{"formula": "rutile-type nickel difluoride", "case": "at 600 K", "xc": "r2SCAN+U", "phononic part of the thermal conductivity for heat flow along the crystallographic a axis [W/(m·K)]": 6.6, "κL along b [W/(m·K)]": 6.6, "c-axis lattice thermal conductivity [W/(m·K)]": 11}
{"formula": "ZnCoSnO4", "sg": "Imma, orthorhombic", "case": "at 300 K", "xc": "r2SCAN+U", "grain-interior phonon thermal conductivity parallel to a at 100 nm grain size [W/(m·K)]": 7.4, "κL ∥ b (within one 100 nm grain) [W/(m·K)]": 11, "c-axis κph within one 100 nm crystallite [W/(m·K)]": 7.8}
{"formula": "Ag3VSeS3", "sg": "R3m", "xc": "r2SCAN and r2SCAN+rVV10", "total (electronic + ionic) dielectric constant": 6.2}
{"formula": "CaCl2-type platinic oxide", "xc": "r²SCAN", "remark": "without LO-TO splitting", "highest-frequency Γ mode without LO–TO splitting [cm-1]": 712, "measured": "PtO2 (α, P-3m1): highest zone-centre phonon 560 cm⁻¹ (Eg, highest of Raman-active modes only, Raman scattering)"}
{"formula": "ThRh2B2C", "sg": "I4/mmm, tetragonal", "xc": "r²SCAN", "V/N [Å3/atom]": 12.7}
{"formula": "foordite tin niobate", "case": "at 300 K", "xc": "r²SCAN", "κ_lat [W/(m·K)]": 2.4, "isotopically pure κph [W/(m·K)]": 2.4, "lattice thermal conductivity κL for 100 nm grains [W/(m·K)]": 2.0, "lattice thermal diffusivity [mm²/s]": 0.95, "constant-volume heat capacity [MJ/(m³ K)]": 2.48, "heat-capacity-weighted phonon–phonon linewidth in per cent of frequency": 4.1}
{"formula": "Na2ZnBr4", "sg": "Pnma, orthorhombic", "xc": "r2SCAN+rVV10", "phonon cutoff frequency [cm-1]": 249, "frequency of the uppermost LO branch as q → 0 [cm-1]": 249, "mean phonon frequency [cm-1]": 119, "Debye temperature θD from the average phonon frequency [K]": 228, "largest phonon DOS gap [cm-1]": 23, "energy of zero-point lattice vibrations [meV atom⁻¹]": 22.1}
{"formula": "Gd2NiO4", "sg": "I4/mmm, tetragonal", "xc": "HSE", "ε_inf": 4.65, "n": 2.16, "optical birefringence": 0.103, "optical reflectivity at photon energies below Eg": 0.134, "electronic polarisability [Å³ per formula unit]": 11.3}